Q: What does rVV10 give for TlCl2Br (Cm) (remark: doubtful)?
A: The m_h* (harmonic average over directions) is 2.580 mₑ.

Q: What does r²SCAN+rVV10 give for Y5In (P4/mmm)?
A: The atomic volume is 30.8 Å3/atom.

Task: estimate the GGA-PBEsol result for Ba3ZnO4 (Cmmm).
Answer: mean high-frequency relative permittivity 4.782 and orientationally averaged refractive index in the long-wavelength limit 2.187

Task: estimate the HSE result for Sc3HfSb2C2 (P3m1).
Answer: electronic density of states near the Fermi level (within about 0.2 eV) 0.420 states/eV per atom